* w-ZnO:Cd with Cd at 8.33% of cation sites, zero stress, single Zn₄₄Cd₄O₄₈ SQS, monodomain state: LDA (remark: not checked against measurements) elastic stiffness C11 212 GPa, elastic stiffness C12 136 GPa, elastic stiffness C13 122 GPa, elastic stiffness C33 225 GPa, elastic stiffness C44 35 GPa
* O-precovered Ru(0001) (0.25 ML, hcp sites, 2×2), surface Ru atom (bonded to 9 Ru, and to N of the adsorbate; 1.2 Å below the adsorbate-free surface's top heavy atom) beside intact adsorbed NH3, areal coverage of 0.99 per square nanometer: r2SCAN+rVV10 d_min(Ru–Ru) 2.58 Å, Ru-Ru bond length (max) 2.71 Å, Ru(surface)-N(adsorbate) bond distance 2.18 Å
* Br_Rh defect 5.2 Å below the Rh(110) surface: r2SCAN+rVV10 on rescaled rev-vdW-DF2 geometries (remark: the same calculation in rev-vdW-DF2 missed its lab check on pure metals) energy to replace one rhodium atom with bromine, referred to gaseous HBr less half a molecule of H₂ and to solid rhodium 3.27 eV
* an interstitial O2 molecule in amorphous Ga-Zn oxide (Ga:Zn = 1:2), at a site beside a void where it rests at charge 0 as a triplet O2 molecule, with O bonded to no metal, and O bonded to no metal: r2SCAN (remark: a learned potential made the glass; not checked against measurements, and a related check on crystals missed; one site in one model; includes a lasting rearrangement of the glass) (2-/0) defect level below the bottom of the conduction band 0.34 eV, (-/0) defect level below the bottom of the conduction band 0.41 eV, (2-/-) defect level below the bottom of the conduction band 0.27 eV
* gaseous Si2⁺, cation of: disilicon: ωB97M-V//ωB97X-D3(BJ) GS spin multiplicity 4
* the reaction Cu(acac)2(g) + 4 AlH3(N(CH3)3)(g) → CuAl2(s) + 2 AlH2(acac)(g) + 4 N(CH3)3(g) + 4 H2(g), acac: acetylacetonate: ωB97M(2) with measured sublimation enthalpies and rev-vdW-DF2's formation energy of the solid (remark: the same calculation in ωB97M-V missed its lab check) heat of reaction at 298 K (ΔH) -3.35 eV
* reaction ScCp3* + H* → ScCp2* + CpH* on Al/Sc-terminated Al3Sc(111): r2SCAN+rVV10//rev-vdW-DF2 (remark: this method puts whole depositions too far uphill) surface reaction energy ΔE, each adsorbate in its own cell 0.03 eV
* amorphous oxide of In and Zn in the atomic ratio 5:1, O atom (bonded to 3 In and 1 Zn; 3.48 Å from the defect) at interstitial H (charge -1; as a hydroxyl; nearest metals In at 2.4 Å, In at 2.6 Å, In at 2.6 Å, In at 2.9 Å and In at 3.0 Å): r2SCAN (remark: such values missed their lab check; a learned potential made the glass; it may ionize in a larger cell; metals trap two of the electrons, and in HSE06 such forms are almost never as stable as charge +1; includes a lasting rearrangement of the glass) ¹⁷O C_Q 1.89 MHz, quadrupole asymmetry parameter η 0.72